We ran r2SCAN+rVV10 on CuIrTe4 (space group C2/m, #12) and found that its bulk modulus is 55 GPa.
When YbB4 (space group P4/mbm, #127) is calculated with r2SCAN, the bulk modulus is 164 GPa.
We ran r2SCAN on CaPd9Sn2 (space group P4/mmm, #123) and found that its bulk modulus is 141 GPa.
We ran r2SCAN+rVV10 on La5PTe4 (space group I4/mmm, #139) and found that its bulk modulus is 62 GPa.